First-principles data

According to PET-OMat-S (machine-learned potential), Pu3Ga (Pm-3m) (remark: not the ground state) has a V/N of 22 Å3/atom. Experiment gives PPu (Fm-3m) a saturation moment per atom of 0.25 μB (NaCl type, approximate). At the MGGAC level, NaCl-type PPu shows a magnetization M of 2.5 Bohr magnetons per atom. According to r²SCAN+D3(BJ)-ATM, a (010) slab of AsCdSbSn (No. 9) (t$_{film}$ = 4.5 Å) has a surface energy of 0.5 J/m^2. At the r2SCAN meta-GGA level, neutral N in an interstitial position (N$_\text{i}$) in Nb$_3$Ta$_2$Zr (No. 123) (24-atom host supercell) shows a max. displacement of host atoms of 0.193 angstrom. At the rev-vdW-DF2 level, a 2D form of BiSbSc$_2$Te$_6$ (No. 8) (1 monolayer) (remark: doubtful) shows a valence band maximum below the vacuum level of 5.4 eV. According to r2SCAN meta-GGA, Bi on the Sn site (Bi$_\text{Sn}$) (site 5 of 5) in Ge$_3$Si$_4$Sn$_5$ (No. 6) (1 in every 10 substituted) has a ΔE$_{sub}$ of 0.8 eV. According to HSEsol, Nb$_2$Pd$_9$Zn (No. 123) (remark: doubtful: the average over energy may be far from the value at the Fermi level itself, and can even change the other way) has a density of electronic states g(E) within roughly 0.4 eV on either side of the Fermi level of 0.383 states/eV per atom. At the HSE06 hybrid DFT level, C$_3$Ge$_7$Si$_4$ (No. 8) shows a density of electronic states g(E) within roughly 0.4 eV on either side of the Fermi level of 0.043 states/eV per atom.